Calculated properties

[r2SCAN+rVV10] densified amorphous SiO2, reaction Si-O + NH3 → Si-NH2 + H-O of one molecule with one Si-O bond, at one 1.61 Å bond picked as typical, with the attacked Si bonded to 4 O, and the leaving O to 2 Si at an angle of 148° to the bond (remark: barely checked against measurements; the glass is a bond-switching model; probably about 0.2 eV too low, to judge by coupled cluster on molecules; a higher saddle may lie on the way): ΔE‡ (relative to the separated gas molecule and glass) = 2.33 eV, activation energy E_a from the lowest-energy pre-reaction state at the bond = 2.52 eV